Computed values

## ordered SnS1.75Se0.25 in R3m, chlorine substituting for sulfur (site 2 of 3), substituted fraction x = 1/14
PET-OMat-S (machine-learned potential) results
ΔE_sub: -0.66 eV

## ordered CuInS1.5Se0.5 in C2, bromine substituting for sulfur (site 1 of 2), substituted fraction x = 1/12
DFT (PBEsol) results
ΔE_sub: 1.00 eV

## ordered Sn0.5Ge0.25Si0.25 in R3m, bismuth substituting for tin (next to 1 Ge and 3 Si), substituted fraction x = 1/14
DFT (PBEsol) results
remark: doubtful
ΔE_sub: 0.68 eV

## chalcopyrite zinc tin antimonide, tellurium substituting for antimony, substituted fraction x = 1/16
DFT (PBEsol) results
remark: doubtful
ΔE_sub: -0.17 eV

## Co2NiSi6 in P-3m1, zinc substituting for silicon (next to 4 Co), substituted fraction x = 1/24
optB88-vdW results
remark: doubtful: it includes the strain energy of another functional's geometry
ΔE_sub: 0.75 eV

## Nb2W2S5Se3 in P3m1, Bi substituting for Se (site 2 of 3), 1 in 9
PBE+D3(BJ) results
ΔE_sub: 1.49 eV

## ordered In0.25Al0.75As in P-43m, germanium substituting for aluminum, substituted fraction x = 1/12
r2SCAN meta-GGA results
remark: doubtful: it includes the strain energy of another functional's geometry
ΔE_sub: 2.17 eV

## chalcopyrite magnesium silicon arsenide in I-42d, phosphorus substituting for arsenic, substituted fraction x = 1/16
DFT (PBEsol) results
ΔE_sub: -0.24 eV

## In2SbBi, tin substituting for bismuth (site 2 of 3) in a sheet, substituted fraction x = 1/6
r2SCAN meta-GGA results
remark: doubtful: it includes the strain energy of another functional's geometry
ΔE_sub: 0.69 eV

## CaMgF4 in I41md, Au substituting for Ca, 1 in 4
DFT (PBE) results
ΔE_sub: 9.58 eV

## CdSn5O6 in Pmm2, sulfur substituting for oxygen (site 1 of 4), substituted fraction x = 1/12
rVV10 results
ΔE_sub: 2.11 eV

## SnC in P3m1, Ga substituting for Sn (site 1 of 5), 1 in 15
PET-OMat-S (machine-learned potential) results
ΔE_sub: 0.10 eV

## manganese selenide in R-3m, gallium substituting for manganese, substituted fraction x = 1/14
DFT (PBEsol) results
remark: doubtful
ΔE_sub: -0.08 eV

## PbSbS2Br in C2/m, chlorine substituting for sulfur (4-fold site), substituted fraction x = 1/12
PET-OMAD-S+D3(BJ) (machine-learned potential) results
ΔE_sub: -0.47 eV

## SnSiO4 in C2221, P substituting for O (site 1 of 2), 1 in 16
DFT (PBEsol) results
remark: doubtful: it includes the strain energy of another functional's geometry
ΔE_sub: 4.76 eV

## WC-type tantalum carbide, molybdenum substituting for tantalum, substituted fraction x = 1/18
DFT (PBEsol) results
remark: doubtful: it includes the strain energy of another functional's geometry
ΔE_sub: 0.07 eV